First-principles data

Q: What does r2SCAN give for hcp-Ru STGB (20-21)[1-210] with B solute (most energetically favourable site, 1 impurity atom per 0.72 nm²)?
A: The closest B-Ru separation at the solute atom is 2.07 angstrom, the net atomic charge of the B solute (Bader) is -0.11 e and the Voronoi polyhedral volume of the B solute atom is 9.0 Å^3.

Task: estimate the r2SCAN result for B at the coincidence interface of Ru(0001) with Al-terminated α-Al2O3(0001) (most favorable segregation site, 1 solute per 0.76 nm², supercell with 3:1 surface cells, rotation angle 30°, in-plane strains in Al2O3 of -1.6% and -1.6%) (remark: an idealized interface, with no sites tried inside the Al2O3; a lower structure may exist).
Answer: closest B-Ru separation at the solute atom 2.10 angstrom, closest B-Al separation at the solute atom 2.57 angstrom, net atomic charge of the B solute (Bader) -0.27 e and Voronoi polyhedral volume of the B solute atom 12.4 Å^3